Sr4Cu intermetallic (I4/m, #87) was studied in r2SCAN, where its magnetic moment per atom equals 0.05 μB/atom.

Within r2SCAN, RbCoNbS3 (rubidium cobalt niobium sulfide) (P2_1/m, #11) is found to have a magnetic moment per atom of 0.00 μB/atom.

V7P4 (C2/m) was studied in r2SCAN, where its magnetic moment per atom equals 0.00 μB/atom.

MnPd2 intermetallic (C2/m, #12) was studied in r2SCAN, where its magnetic moment per atom equals 0.00 μB/atom.